Computed values

formula  space group  system  method  remark  plasma energy ħω_p from σ1(ω) below 0.5 eV in dynamical mean-field theory [eV]
yttrium titanium oxide YTi3O6  Ia-3  double counting: following, bands: r2scan, kelvin: 600, wavelength: 633  r2SCAN+DMFT at 600 K with no U on the anions, paramagnetic, from the conductivity under 0.5 eV  as a metal, which may be false  2.05
rutile ReO2  -  double counting: following, kelvin: 600, wavelength: 633  r2SCAN+DMFT at 600 K with no U on the anions, paramagnetic, from the conductivity under 0.5 eV  -  5.70
orthorhombic VCaO3  -  double counting: following, bands: r2scan, kelvin: 600, wavelength: 5000  r2SCAN+DMFT at 600 K with no U on the anions, paramagnetic, from the conductivity under 0.5 eV  -  3.30
Mn5Zn6Ge3N14  P3  double counting: following, bands: r2scan, kelvin: 600, wavelength: 5000  r2SCAN+DMFT at 600 K with no U on the anions, paramagnetic, from the conductivity under 0.5 eV  -  1.94
strontium ruthenium oxide Sr3RuO5  P4/mmm  double counting: following, bands: r2scan, kelvin: 600, wavelength: 633  r2SCAN+DMFT at 600 K with no U on the anions, paramagnetic, from the conductivity under 0.5 eV  -  2.56
MnCuAs  Pnma  double counting: fixed, bands: r2scan, kelvin: 600, wavelength: 5000  r2SCAN+DMFT at 600 K with no U on the anions and a fixed double counting, paramagnetic, from the conductivity under 0.5 eV  as a metal, which may be false  2.80
titanium tantalum oxide Ti3TaO8  P-4m2  double counting: following, bands: r2scan, kelvin: 600, wavelength: 633  r2SCAN+DMFT at 600 K with no U on the anions, paramagnetic, from the conductivity under 0.5 eV  -  2.22
manganese iron silicide Mn5Fe3Si16  Cm  -  r2SCAN+DMFT at 600 K with a fixed double counting, paramagnetic, from the conductivity under 0.5 eV  -  2.13
lithium barium iron arsenide Li2Ba3Fe4As6  Fmmm  double counting: fixed, bands: r2scan, kelvin: 600, wavelength: 5000  r2SCAN+DMFT at 600 K with no U on the anions and a fixed double counting, paramagnetic, from the conductivity under 0.5 eV  -  2.41
iron cobalt phosphide FeCoP2  P2_1/c  -  r2SCAN+DMFT at 600 K with no U on the anions and a fixed double counting, paramagnetic, from the conductivity under 0.5 eV  -  3.00
KCo2Ge2  I4/mmm  double counting: fixed, bands: r2scan, kelvin: 600, wavelength: 5000  r2SCAN+DMFT at 600 K with a fixed double counting, paramagnetic, from the conductivity under 0.5 eV  -  3.10
copper zinc manganese telluride Cu2ZnMn5Te8  P-4m2  double counting: fixed, bands: r2scan, kelvin: 600, wavelength: 5000  r2SCAN+DMFT at 600 K with no U on the anions and a fixed double counting, paramagnetic, from the conductivity under 0.5 eV  -  2.08
B2 GaCo  -  double counting: fixed, kelvin: 600, wavelength: 555  r2SCAN+DMFT at 600 K with a fixed double counting, paramagnetic, from the conductivity under 0.5 eV  -  4.04